{"compound": "free-standing (112) slab of tetragonal (P42/nmc) Hf0.5Zr0.5O2 with 8 cation layers", "system": "indexed using lattice parameters 3.6, 3.6 and 5.2 Å, alternating planes of hafnium and zirconium, uptake of 5 H2O per 37 Å² cell on each face", "method": "r2SCAN+rVV10", "remark": "not checked against measurements; it may have no barrier to the lower form; some molecules are loosely bound and turn easily; sensitive to the arrangement of H; only metastable", "mean bond length of O bound to 3 cations (at the face with the higher vacuum level) [Å]": 2.07, "mean Bader charge of O bound to 3 cations (at the face with the higher vacuum level) [e]": -1.30, "mean bond length of OH bound to 1 cation (at the face with the higher vacuum level) [Å]": 2.13, "mean Bader charge of OH bound to 1 cation (at the face with the higher vacuum level) [e]": -0.69, "mean bond length of OH bound to 2 cations (at the face with the higher vacuum level) [Å]": 2.16, "mean Bader charge of OH bound to 2 cations (at the face with the higher vacuum level) [e]": -0.70}